DFT results

Crystal; Space group; Method; Remark; Debye temperature (elastic) [K]
Sn2Pb2SeS3; P4/mmm; BLYP; -; 230.1
YTh3P8; Pm; PET-OMat-S (machine-learned potential); -; 344.6
cadmium metastannate; C2/m; GGA-PBE; -; 242.5
Hf2Ta2NbCN4; Cm; PET-OMat-S (machine-learned potential); -; 446.3
Ba2Mg3Hf2Co2; P2/m; PET-OMat-S (machine-learned potential); -; 205.0
CdZnNF; P3m1; GGA-PBEsol; -; 244.9
ordered Al0.5In0.5P; P-4m2; DFT-LDA; -; 380.7
In3Ga3P2As4; C222; MACE-MPA-0 (machine-learned potential); -; 265.3
magnesium metagermanate; C2/m; rigid-ion Morse (force field); -; 582.5
ordered Sc0.25In0.75N; Pm-3m; PET-MAD-S 1.6 (machine-learned potential); -; 553.9
Ga2AlAsSb2; Cm; MACE-MPA-0 (machine-learned potential); -; 261.9
Ga6NP2As3; Cm; PET-MAD-S 1.6 (machine-learned potential); -; 379.6
WSO6; R-3; PET-MAD-S 1.6 (machine-learned potential); -; 697.8
Ag2CS3; Cmc2_1; GGA-PBE; -; 174.4
L12 Pd3Au; -; PET-MAD-S 1.6 (machine-learned potential); -; 224.3
ordered In0.5GaAl0.5O3; R3; SevenNet-0 (machine-learned potential); -; 542.4
CuAu-I Al0.5In0.5As; -; GGA-PBEsol; -; 292.0
In4Ga2PAs5; Cm; SevenNet-l3i5 (machine-learned potential); -; 249.0
ordered Hf1.5Zr0.5CSi; Pm; MACE-MPA-0 (machine-learned potential); -; 370.6
ordered CdTe0.25S0.75; P-43m; GGA-PBEsol; -; 198.2
ordered Al2Sn0.5Si0.5O5; Amm2; rigid-ion Morse (force field); doubtful: it relaxed to a cell whose proportions differ from the given one's by over 8%; 647.3